Calculated properties

amorphous SiO₂ slab bearing 4.1 OH per square nanometer of surface, band of the Hf-N stretch of N bonded to two C and Hf (mixed with the N-C stretch of CH2 bonded to C and N; the 2nd highest in wavenumber of 3 such; one mode per cell) at the reacting site after the step O-H* + Hf(NEtMe)4 → O-Hf(NEtMe)3* + HNEtMe, computational cell 1.5 nm² in area; r2SCAN+rVV10 (remark: not checked against measurements; one small patch, and a learned potential made the glass; the product may have lower forms); infrared intensity (per cell, field normal to the surface): 0.8 km/mol